With HSE06, we obtain for Cr interstitial impurity inside a free-standing trigonal-prismatic (2H) MoTe$_{2}$ monolayer (remark: the spin is unsure; such sites, shapes and spins missed their lab check) a net spin moment (charge -1) of 3 μB.
With HSE06, we obtain for Fe_Hf in free-standing monolayer 1T-HfS$_{2}$ (remark: such sites, shapes and spins missed their lab check) a net spin moment (charge +2) of 4 μB, a distance from the Fe atom to its nearest neighbour, S (charge +2) of 2.29 Å, a Bader charge of the Fe atom (charge +2) of 1.31 e, a net spin moment (charge +1) of 5 μB, a distance from the Fe atom to its nearest neighbour, S (charge +1) of 2.39 Å and a Bader charge of the Fe atom (charge +1) of 1.38 e.
With HSE06, we obtain for a Ga dangling bond (backed by three N) with added Cl near the interface of SiO2 on the polar faces of GaN (0.7 Å inside GaN from interface 1, SiO$_{2}$/GaN on the (0001) Ga face) (remark: one site in one model; the passivant doesn't stay bonded at the defect; the defect moves or rebonds away from this site) a net spin moment (charge state +2) of 0.00 μB, a length of the Cl atom's shortest bond, to O (charge state +2) of 1.734 Å and an intrinsic atomic orbital (IAO) charge of the Cl atom (charge state +2) of 0.47 e.
Calculations on V_N near the Si$_{3}$N$_{4}$/GaN interface on the polar faces of GaN (interface 2 between GaN (N face, (000$\bar{1}$)) and amorphous Si$_{3}$N$_{4}$, 5.3 Å into the Si$_{3}$N$_{4}$, 3 Si nearest neighbours) with HSE06 (remark: one site in one model) yield a net spin moment (charge state -1) of 0.00 μB and a shortest distance across the vacancy, Si-Si (charge state -1) of 2.28 Å.
Calculations on a Se vacancy near the interface of h-BN on monolayer WSe2 (1.6 Å deep in single-layer WSe$_{2}$ (interface 2), W-coordinated site, CN = 3) with HSE06+D3(BJ) (remark: one site in one model) yield a net spin moment (charge state 0) of 0.00 μB and a shortest distance across the vacancy, W-W (charge state 0) of 3.08 Å.
Calculations on free-standing 2H-WS$_{2}$ monolayer with an adsorbed Bi atom with HSE06 (remark: such sites, shapes and spins missed their lab check) yield a net spin moment (charge +1) of 2 μB, a distance from the Bi atom to its nearest neighbour, S (charge +1) of 2.60 Å, a height of the Bi atom above the sheet's outer atomic plane (charge +1) of 2.56 Å, a Bader charge of the Bi atom (charge +1) of 0.67 e, a net spin moment (charge 0) of 3 μB and a distance from the Bi atom to its nearest neighbour, S (charge 0) of 4.01 Å.
Calculations on N interstitial impurity inside a free-standing trigonal-prismatic (2H) MoSe$_{2}$ monolayer with HSE06 (remark: the same atoms are lower as another defect; the spin is unsure; such sites, shapes and spins missed their lab check) yield a net spin moment (charge -1) of 0.0 μB.
Calculations on one H2O molecule on free-standing monolayer 1H-MoS2 with two S vacancies, one in each face and as close as they can be (dissociated and chemisorbed) with rev-vdW-DF2 on r²SCAN+rVV10 geometries (remark: one such state, which may not be the lowest) yield a net spin moment of 2 μB.
Calculations on a vacant O site near the interface of (001)-oriented monoclinic HfO$_{2}$ on amorphous SiO$_{2}$ (0.8 Å from interface 2 on the m-HfO$_{2}$ side, 2-fold Hf-coordinated site) with HSE06 (remark: one site in one model) yield a net spin moment (charge state 0) of 0.00 μB and a shortest distance across the vacancy, Hf-Hf (charge state 0) of 3.23 Å.
Calculations on a Ge dangling bond (backed by two Ge and one O) with added OH near the interface of HfO2 on Ge(001) (0.3 Å into the Ge from interface 2, the lower (001) face of Ge against HfO2) with HSE06 (remark: one site in one model; the passivant also bonds to other atoms) yield a net spin moment (charge state 0) of 0.00 μB.
Calculations on complex of Re_W and a nearby H adatom in unsupported monolayer 2H-WSe$_{2}$ with HSE06 (remark: the same atoms are lower as another defect; such sites, shapes and spins missed their lab check) yield a net spin moment (charge +1) of 1 μB, a distance from the Re atom to its nearest neighbour, Se (charge +1) of 2.47 Å, a Bader charge of the Re atom (charge +1) of 0.62 e, a distance from the H atom to its nearest neighbour, Se (charge +1) of 1.52 Å, a height of the H atom above the sheet's outer atomic plane (charge +1) of 1.16 Å and a Bader charge of the H atom (charge +1) of -0.06 e.
With r²SCAN+rVV10, we obtain for atomic neon (one atom) on a free-standing pristine two-layer sheet of hexagonal SiO$_{2}$ (in its well within the opening) a net spin moment of 0.00 μB.
Calculations on an O vacancy with added NH near the interface of amorphous HfO2 on amorphous InGaZn4O7 (0.6 Å into the amorphous InGaZn4O7 from interface 1) with HSE06 (remark: one site in one model) yield a net spin moment (charge state +1) of 1 μB and a largest Hirshfeld spin of one atom, on N (charge state +1) of 0.76 μB.
With HSE06, we obtain for a Si dangling bond (backed by one Ge, one O and one Si) with added O near the interface of HfO2/SiO2 on Si0.75Ge0.25(001) strained to Si (0.6 Å into the Si0.75Ge0.25 from interface 1, the upper (001) face of Si0.75Ge0.25 against SiO2) (remark: one site in one model; the passivant also bonds to other atoms; the defect moves or rebonds away from this site) a net spin moment (charge state +1) of 0.00 μB, a length of the O atom's shortest bond, to Si (charge state +1) of 1.59 Å and an intrinsic atomic orbital (IAO) charge of the O atom (charge state +1) of -0.85 e.
Calculations on missing O atom with H added, near the boundary of amorphous Al$_{2}$O$_{3}$ on amorphous InGa$_{3}$Zn$_{2}$O$_{8}$ (depth in a-Al$_{2}$O$_{3}$ = 0.7 Å, relative to interface 1) with HSE06 (remark: one site in one model) yield a net spin moment (charge state +1) of 0.00 μB, a length of the H atom's shortest bond, to Al (charge state +1) of 1.682 Å and an intrinsic atomic orbital (IAO) charge of the H atom (charge state +1) of -0.25 e.
Calculations on a C dangling bond (backed by three Si) near the interface of SiO2 on 4H-SiC(11-20) (0.9 Å into the 4H-SiC from interface 2) with HSE06 (remark: one site in one model) yield a net spin moment (charge state 0) of 1 μB, a length of the C atom's shortest bond, to Si (charge state 0) of 1.849 Å, an intrinsic atomic orbital (IAO) charge of the C atom (charge state 0) of -0.84 e and a largest Hirshfeld spin of one atom, on C (charge state 0) of 0.61 μB.
Calculations on atomic boron (one atom) on a free-standing pristine two-layer sheet of hexagonal SiO$_{2}$ (at its deepest site) with HSE06-D3(BJ) on r²SCAN+rVV10 geometries yield a net spin moment of 1 μB and a computed gap between the filled and empty levels at Γ (in a periodic sheet of 84 atoms) of 2.41 eV.
Calculations on near-interface oxygen vacancy in a-SiO$_{2}$/a-InGaZnO$_{4}$, structural model 2 (site in the amorphous SiO$_{2}$ film, 1.8 Å off interface 2, bonds to 1 indium and 1 silicon) with HSE06 (remark: one site in one model) yield a net spin moment (charge state +1) of 1 μB, a shortest distance across the vacancy, Si-In (charge state +1) of 4.34 Å and a largest Hirshfeld spin of one atom, on Si (charge state +1) of 0.63 μB.
Calculations on O on P's site in free-standing monolayer phosphorene with HSE06 (remark: such sites, shapes and spins missed their lab check) yield a net spin moment (charge -1) of 0.0 μB, a distance from the O atom to its nearest neighbour, P (charge -1) of 1.65 Å and a Bader charge of the O atom (charge -1) of -1.57 e.
Calculations on an N dangling bond (backed by two Si) near the interface of Si3N4 on the polar faces of Al0.25Ga0.75N (3.3 Å into the amorphous Si3N4 from interface 1, the metal face, (0001), of Al0.25Ga0.75N against Si3N4) with HSE06 (remark: one site in one model) yield a net spin moment (charge state 0) of 1 μB, a length of the N atom's shortest bond, to Si (charge state 0) of 1.702 Å, an intrinsic atomic orbital (IAO) charge of the N atom (charge state 0) of -0.79 e and a largest Hirshfeld spin of one atom, on N (charge state 0) of 0.69 μB.
With HSE06, we obtain for the oxygen vacancy (V_O) close to the interface of arsenic-terminated In$_{0.5}$Ga$_{0.5}$As(001) with Al$_{2}$O$_{3}$ (3.6 Å into the amorphous Al2O3 from interface 1, the upper As-terminated (001) face of In0.5Ga0.5As against Al2O3, at a site bonded to 3 Al) (remark: one site in one model) a net spin moment (charge state 0) of 0.00 μB and a shortest distance across the vacancy, Al-Al (charge state 0) of 2.72 Å.
With HSE06, we obtain for Ga-site Si in free-standing GaSe single layer (remark: such sites, shapes and spins missed their lab check) a net spin moment (charge +1) of 0.0 μB, a distance from the Si atom to its nearest neighbour, Se (charge +1) of 2.33 Å, a Bader charge of the Si atom (charge +1) of 1.43 e, a net spin moment (charge 0) of 1 μB, a distance from the Si atom to its nearest neighbour, Se (charge 0) of 2.36 Å and a Bader charge of the Si atom (charge 0) of 1.00 e.
With HSE06, we obtain for a Ge vacancy near the pseudomorphic Si$_{0.75}$Ge$_{0.25}$/Si(001) interface (2.1 Å deep in Si$_{0.75}$Ge$_{0.25}$, measured from interface 1, 4-fold coordinated by Si) (remark: one site in one model) a net spin moment (charge state -2) of 0.00 μB and a shortest distance across the vacancy, Si-Si (charge state -2) of 2.58 Å.
Calculations on an O vacancy with added H near the interface of Al2O3 on GaN(0001) (depth 0.8 Å in a-Al$_{2}$O$_{3}$ from interface 1 with the Ga face (0001) of GaN) with HSE06 (remark: one site in one model; the passivant doesn't stay bonded at the defect; its depth differs with its charge) yield a net spin moment (charge state +3) of 0.00 μB, a length of the H atom's shortest bond, to O (charge state +3) of 0.968 Å and an intrinsic atomic orbital (IAO) charge of the H atom (charge state +3) of 0.41 e.